{"formula": "reaction MoO(Cp)* → MoO* + (Cp)* on Mo(111)", "xc": "r2SCAN+rVV10//rev-vdW-DF2", "remark": "this method puts whole depositions too far uphill", "reaction energy with each species adsorbed separately [eV]": 0.06}